DFT results

Compound; Symmetry; Theory; Atomic volume [Å³ per atom]
ZnZr5; P-62m, #189; r2SCAN meta-GGA; 22